nickeline (NiAs) (P6₃/mmc, #194) | TASK (remark: not checked against measurements; the lattice has imaginary phonons at 295 K in one or more functionals) | areal ballistic conductance for transport normal to the (0001) plane 0.991 ×10¹⁵ S/m² | areal ballistic conductance for transport normal to the (101̄0) plane 0.847 ×10¹⁵ S/m² | areal ballistic conductance for transport normal to the (112̄0) plane 0.872 ×10¹⁵ S/m² | areal ballistic conductance for transport normal to the (101̄1) plane 0.867 ×10¹⁵ S/m² | average Sharvin conductance per unit area over all plane orientations 0.875 ×10¹⁵ S/m²
aluminum adatom on the L1_2-type Al₃Zr(111) face terminated by both aluminum and zirconium, ideal cut | PBEsol + transition-state theory with r²SCAN vibrations (remark: the same calculation in r2SCAN missed its lab check on pure metals' adatoms) | log10 of the defect diffusivity in cm²/s at 300 °C -4.5 | log10 surface mass diffusivity δD [cm³/s], stoichiometric crystal, 100 °C -27.2 | log10 surface mass diffusivity δD [cm³/s], stoichiometric crystal, 300 °C -21.0 | log10 surface mass diffusivity δD [cm³/s], stoichiometric crystal, 400 °C -19.3
Ga1 In1 O4 Zn1 (P2/m, #10), pair made of a vacant O site and a vacant Zn site, Ga and Zn ordered in rows, charge +1, spin 1/2, on the O site with 2 Ga and 2 Zn at a mean 1.99 Å, about C1 symmetry, nucleus: In with 6 O at 2.13 to 2.21 Å, 2.21 Å from the atom with the most spin | r²SCAN on HSE06 geometries (remark: the isotropic part lacks core polarization) | A_iso(¹¹⁵In) -126 MHz | ¹¹⁵In dipolar hyperfine coupling T (A∥ = A_iso + 2T) -1.55 MHz
B2 NiAl, Re at the Ni position | GGA-PBEsol (remark: not checked against measurements) | diagonal component of the isotropic elastic dipole tensor, P11 = P22 = P33 (positive for lattice expansion) 6.5 eV
hydroxylated monoclinic HfO₂ (1̄11) facet with 2.3 terminal OH and 2.3 μ-OH groups per nm², intact adsorbed tricarbonyl(2,3-dimethylbutadiene)ruthenium, coverage 0.76 per nm² | r²SCAN on r²SCAN+rVV10 geometries | change in vacuum level on adsorption (after minus before) -0.70 eV
isolated system of one neutral niobium atom and one neutral cadmium atom, lowest electronic state found, head-on collision, by centre-of-mass energy | scalar-relativistic MP2 (remark: not checked against measurements) | internuclear separation at closest approach for E = 3 eV 2.037 Å | internuclear separation at closest approach for E = 10 eV 1.765 Å | internuclear separation at closest approach for E = 30 eV 1.482 Å | internuclear separation at closest approach for E = 100 eV 1.180 Å | internuclear separation at closest approach for E = 300 eV 0.929 Å | internuclear separation at closest approach for E = 1000 eV 0.694 Å
zinc-blende GaP, B at the Ga position | DD-RSH-CAM | only stable charge state 0.00 e
Pca2₁ Hf₀.₅Zr₀.₅O₂ with 6.25% Sc on cation sites, compensated by vacancies on 1.56% of O sites, (001) film at +2% biaxial strain, one quasi-random Hf15Zr15Sc2O63 cell | DFT-LDA (remark: not checked against measurements) | mean static dielectric constant at fixed strain 24.5 | out-of-plane static relative permittivity of the film, strain-clamped 24.9 | orientationally averaged ε∞ 5.28 | εaa(0) at fixed strain, a being the long axis 21.4 | κ along b (static, fixed strain) 27.2 | ε33^S (static, polar axis c) 24.9
gas-phase bond fission of TeOCl₂ yielding TeCl₂ + O | CCSD(T)//ωB97X-D3(BJ) (remark: not checked against measurements) | BDE at 0 K 3.77 eV
β-Si3N4 (P63/m), As on N's site, on the N site with 3 Si neighbours at a mean 1.74 Å, net spin 1 μB at charge -3 and 0 μB at charge -4 | DD-r²SCAN (remark: it has rearranged away from the named sites; one charge is never the lowest (negative U); an unsure charge correction; such values missed their lab check) | emission linewidth at 0 K for hole capture by the -4 charge state 0.48 eV
a-In-Ga-O (cation ratio In:Ga = 1:5), Ga atom (neighbours O at 1.81, 1.86, 1.87 and 1.89 Å; nearest metal In at 2.92 Å; 3.98 Å from the defect) at an O vacancy (charge +1; the missing O was bonded to 1 In and 2 Ga; nearest metals Ga at 1.9 Å, In at 2.2 Å, Ga at 2.4 Å, Ga at 3.4 Å and Ga at 3.7 Å) | HSE06 on r²SCAN geometries (remark: not checked against measurements; a learned potential made the glass; this method's Ga and In couplings were 30 to 70% too small in two measured radicals; the isotropic part lacks core polarization; this form is never the stable one in HSE06) | isotropic hyperfine coupling a_iso of gallium-69 62.4 MHz | smallest-magnitude principal value of the ⁶⁹Ga hyperfine tensor 59.8 MHz | intermediate-magnitude principal value of the ⁶⁹Ga hyperfine tensor 60.7 MHz | principal ⁶⁹Ga HFCC (largest in magnitude) 66.9 MHz
(101̄4) CoCl₂ surface, reaction CoBr* + Cl* → Co vacancy + CoClBr(g) at a top Co atom (originally bonded to 5 Cl), 1.49 nm² cell | rev-vdW-DF2//r²SCAN+rVV10 (remark: not checked against measurements) | E_des of the etch product 2.14 eV
bixbyite In2O3 (Ia-3), vacancy on O's site, neutral | HSE (remark: a lower structure may have been missed; this charge state may not be the stable one) | d(vacancy–In) for the closest In 2.02 Å | d(vacancy–In) for the 2nd nearest In 2.17 Å | 3rd shortest vacancy–In distance 2.26 Å | vacancy–In distance (4th nearest In atom) 2.29 Å
isolated system of one neutral lithium atom and one neutral neon atom, lowest electronic state found, the interaction energy over the bare nuclei's repulsion | scalar-relativistic r²SCAN (remark: not checked against measurements) | screening function φ(0.25 Å) 0.280 | screening function φ(0.3 Å) 0.227 | screening function φ(0.35 Å) 0.189 | screening function φ(0.4 Å) 0.162 | screening function φ(0.45 Å) 0.144 | screening function φ(0.5 Å) 0.129
Al3 Ru2 (I4/mmm, #139), oxygen trapped by the ruthenium vacancy, O next to 5 Al, including the vacancy's formation, O taken from O2 gas, removed Ru referred to the pure element | PBEsol on rescaled r²SCAN geometries (remark: not checked against measurements) | energy of solution ΔE_sol (ZPE not included) -1.35 eV | E_sol incl. r2SCAN ZPE -1.32 eV
dissociative (e,2e) reaction of gas-phase WI₆ leading to neutral WI₅ and the I⁺ ion | ωB97M-V//ωB97X-D3(BJ) (remark: not checked against measurements; far from the other functionals; includes a large, rough spin-orbit shift; the neutral has a lower form) | thermodynamic energy threshold E_thr at 0 K 10.52 eV
P21/c Hf₀.₅Zr₀.₅O₂ with 18.8% of the cations replaced by Tm, charge-balanced by O vacancies at 4.69% site concentration, stress-free, one quasi-random Hf13Zr13Tm6O61 cell | HSE (remark: not checked against measurements) | orientationally averaged ε∞ 4.19
YAG (Y3Al5O12) (Ia-3d), Mo on Al's site, on the 16a site with 6 O neighbours at a mean 1.92 Å, with the pure elements as reservoirs | rev-vdW-DF2 with HSE06 band edges (remark: not checked against measurements) | formation energy with the Fermi level at midgap 4.38 eV | stable charge state q at midgap EF 1 e
a 5-atom Cu cluster on bare TaC(100), lowest form found, unreacted with the surface | r²SCAN+rVV10 (remark: this method missed its lab check) | Eb/n relative to isolated adatoms (positive = attractive) 0.84 eV | ΔE for detaching one adatom to infinite separation on the surface 1.16 eV | energy per atom above the bulk-metal reference 0.74 eV | per-atom atomization energy of the supported cluster, to free atoms and the bare surface 3.39 eV | fragmentation energy into adsorbed clusters of 3 and 2 atoms 1.01 eV
Al3Ir (P63/mmc) | r²SCAN (remark: the lattice has imaginary phonons at 295 K in one or more functionals) | lattice parameter a 4.2718 Å | c-axis length 7.7455 Å [observed: c = 7.756 Å (Na3As type)]
Ir (Fm3̄m, #225), close-packed ledge of type A, with a fourfold microfacet, on (111)-oriented surfaces, unreconstructed, one layer high | GGA-PBEsol (remark: the same calculation in r2SCAN+rVV10 missed its lab check) | step energy per unit length relative to that of the close-packed B step (triangular microfacet), as a ratio 1.13 | formation energy per unit step length extrapolated to the non-interacting step limit from terrace widths between 6.3 and 13.3 Å 264.3 meV/Å
otherwise clean Si(001) 2×1 surface with one Ga atom in the nearest equivalent outermost-layer site not bonded to the site, reaction Cl* + H* → HCl(g) (recombinative desorption) at neighbouring atoms of two dimers in one row (Si-Cl and Si-H), 2.36 nm² cell | transition-state theory on r²SCAN+rVV10 (remark: this method missed its lab check on barriers; the products lie above the transition state; the saddle may be that of another motion) | log10 of the rate constant in s⁻¹ at 400 °C -4.1 | log10 of the rate constant in s⁻¹ at 600 °C 0.2 | log10 of the rate constant in s⁻¹ at 800 °C 3.0 | log10 of the rate constant in s⁻¹ at 1000 °C 4.9
O diffusion along the (112̄2)[11̄00] symmetric tilt grain boundary in hcp Ru | GGA-PBEsol (remark: the same calculation in r2SCAN missed its lab check) | interstitial O Em ∥ [11̄00] 1.17 eV | interstitial O Em ∥ [112̄3̄] 0.80 eV
SiH₃I(ads) → SiH₂I(ads) + H(ads) on C54-TiSi₂(131) (Si/Ti termination, a < b < c) | RPBE//rev-vdW-DF2 (remark: it probably has a faster way to split) | Ea from the adsorbed reactant 0.01 eV | transition-state energy relative to the gas-phase reactant -0.78 eV